First-principles data

According to r2SCAN, the (11-20) surface of Sc4PtNi2Au (R-3m) (11.4 Å film) has a mean distance to the nearest neighbour of 2.680 Å, a distance between the film's outermost nuclei of 9.300 Å and a shortest distance between two atoms of 2.524 Å.
At the HISS level, a slab model of the (11-20) surface of BaAlSnH (about 11 Å thick (on the ordered crystal's own axes), with I for the outermost H) shows a calculated smallest direct gap of 0.968 eV.
According to AM05, a neutral P-on-Sb antisite (next to 1 Al and 3 In) in In4Al4P5Sb3 (Pm) (64-atom cell, from the pure elements) (remark: doubtful: it includes the strain energy of another functional's geometry) has a formation energy of -0.6 eV.
According to MACE-MPA-0 (machine-learned potential), a neutral N interstitial in BaAgZn2 (R-3m) (32-atom cell, from the pure elements) has a formation energy of -0.1 eV.
At the r2SCAN+rVV10 level, the V<sub>4</sub>Cr<sub>3</sub>(010) surface (No. 8) (5.8 Å film) shows a surface energy of 3.7 J/m2.
According to PET-MAD-S 1.6 (machine-learned potential), Ag<sub>4</sub>AuSnSb<sub>2</sub> (No. 115) has a volume of 21 Å³/atom.
At the PET-OMat-S (machine-learned potential) level, a neutral Va<sub>Te</sub> center (site 2 of 4) in Sn<sub>2</sub>Ge<sub>3</sub>SeTe<sub>4</sub> (No. 8) (30-atom cell, from the pure elements) (remark: doubtful: it includes the strain energy of another functional's geometry) shows a formation energy of 2.1 eV.
At the r2SCAN+D3(BJ) level, a sheet of TaMoSe4 (Pmma) (4 layers) shows a mean distance to the nearest neighbour of 2.549 Å, a height between the outermost atoms of 22.65 Å and a mean spacing of the layers of 6.435 Å.
According to r2SCAN, a Zn<sub>Pt</sub> center in L12 Pt<sub>3</sub>Sn (1 in 24) (remark: doubtful) has a substitution energy of 0.0 eV.
According to BLYP, Zr<sub>2</sub>GaSe<sub>3</sub>S (No. 12) has a density of states within about 0.4 eV of the Fermi level of 0.348 states/eV per atom.
According to PBEsol, PtPdZn<sub>4</sub> (No. 12) has a lowest optical phonon at the zone centre (negative if imaginary) of 71.80 cm⁻¹.
According to r2SCAN+SOC, a neutral Pt-on-Cu antisite (site 2 of 3) in Pt6AuCu5 (Immm) (36-atom cell, from the pure elements) (remark: doubtful: it includes the strain energy of another functional's geometry) has a formation energy of 0.2 eV.
At the PET-OMAD-S (machine-learned potential) level, B8P2As2BiSb3 (Pm) shows a volume of 15 Å³/atom.
At the PBEsol+DMFT level, Nb<sub>3</sub>CoC<sub>4</sub> (No. 221) shows a calculated band gap of 0.0 eV.
According to HSE06, Fe substituting for Ni in CoNi2CuAl4 (R-3m) (1 in 8) has a substitution energy of 1.7 eV.
At the HSE06 level, the double perovskite Ba<sub>2</sub>YMoO<sub>6</sub>(110) surface (11.8 Å film) (remark: doubtful: it includes the strain energy of another functional's geometry) shows a surface energy of 1.2 J/m2.
According to HSE06, a neutral Va<sub>Pd</sub> center (3-fold site) in Sr<sub>3</sub>Pd<sub>4</sub>Sb<sub>4</sub> (No. 71) (33-atom cell, from the pure elements) (remark: doubtful: it includes the strain energy of another functional's geometry) has a formation energy of 1.4 eV.
At the HSE06 level, the (010) surface of La6P5S (C2/m) (18.9 Å film) shows a work function of 2.9 eV.
At the TM level, a Ge<sub>Si</sub> center in Ba<sub>2</sub>SiSe<sub>4</sub> (No. 11) (1 in 4) (remark: doubtful: it includes the strain energy of another functional's geometry) shows a substitution energy of 0.7 eV.
According to r2SCAN, ZrVN<sub>2</sub> (No. 156) has a formation energy of -1.5 eV/atom.
At the HSE06 level, a Tl<sub>In</sub> center in ZnIn<sub>2</sub> (No. 225) (1 in 16) (remark: doubtful) shows a density of states within about 0.4 eV of the Fermi level of 0.274 states/eV per atom.
At the HSE06 level, Nb<sub>5</sub>Mo (No. 123) shows a density of states within about 0.4 eV of the Fermi level of 1.013 states/eV per atom.
At the mBEEF level, In<sub>2</sub>GaAl<sub>3</sub>P<sub>6</sub> (No. 6) shows a calculated widest gap near the Fermi level of 2.041 eV and a calculated gap between filled and empty levels of 2.041 eV.
According to PBEsol, a Sr<sub>Ca</sub> center in CaAgAsO<sub>4</sub> (No. 82) (1 in 4) has a substitution energy of 0.1 eV.